PET-OMAD-S+D3(BJ) (machine-learned potential) run on BaCaZnBi2 (space group Cmc21), +1% (001) biaxial strain finished: min. optical phonon freq. at Γ (imag. as negative) = 39.76 cm⁻¹
r2SCAN run on Ba4PoTe3 (space group Pm-3m) finished: computed VBM–CBM gap = 1.94 eV
r2SCAN+rVV10 run on Nb2MoW (space group Imm2) finished: electronic density of states near the Fermi level (within about 0.4 eV) = 0.687 states/eV per atom, ΔH_mix relative to NbW (Fd-3m) and NbMo (Fd-3m) = 0.648 meV atom⁻¹
PET-OMAD-S (machine-learned potential) run on In2Al3AsSb4 (space group R3m) finished: G_VRH = 24.71 GPa, aggregate Young's modulus Y (VRH) = 63.33 GPa, second-order elastic constant C11 = 85.05 GPa, second-order elastic constant C12 = 31.51 GPa, second-order elastic constant C13 = 26.33 GPa, second-order elastic constant C33 = 96.15 GPa
r2SCAN run on BaCaLi2P2 (space group P-3m1) finished: heat of formation = -1.15 eV atom⁻¹
optB88-vdW run on Nb5Co (space group P2/m) finished: electronic density of states near the Fermi level (within about 0.4 eV) = 1.036 states/eV per atom
HSE06 run on Bi2GeO5 (space group Cmc21), +2% biaxial strain in the (001) plane finished: computed VBM–CBM gap = 3.86 eV; vs measured: Bi2GeO5 (orthorhombic, Cmc21): optical gap = 3.35 eV (powder, nanostructure, from absorption edge near 370 nm, nanosheet microflowers, UV-vis diffuse reflectance)
LDA run on Nb2N (space group R-3m), pressurized to 8 GPa finished: electronic density of states near the Fermi level (within about 0.2 eV) = 0.679 states/eV per atom, ⟨v_F⟩ = 4.432 10⁵ m/s
PBEsol run on CuSn4 (space group Ccce), -1% uniaxial strain along [010] finished: electronic density of states near the Fermi level (within about 0.2 eV) = 0.437 states/eV per atom, uniaxial stress σ (positive in tension) = -0.743 GPa
r2SCAN run on Al2CO (space group I-42d), +2% [100] uniaxial strain finished: total energy per atom referenced to zero strain = 1.432 meV atom⁻¹, uniaxial stress σ (positive in tension) = 2.196 GPa
rev-vdW-DF2 run on MgCdTe2 (space group P4/mmm) (remark: without LO-TO splitting) finished: highest optical phonon frequency at Γ = 146 cm⁻¹
PBEsol run on LiAg3HfSe4 (space group P-43m) finished: heat of formation = -0.66 eV atom⁻¹
SevenNet-0 (machine-learned potential) run on K2MgBrClI2 (space group Immm) finished: volume = 35.0 Å^3/atom
PBEsol run on Cu4TaNb3O12 (space group C2) finished: heat of formation = -2.01 eV atom⁻¹
HSE06 run on MgZrIrMn (space group F-43m) finished: volume = 17.1 Å^3/atom
AM05 run on Ti5Ir (space group P4/mmm) finished: heat of formation = -0.31 eV atom⁻¹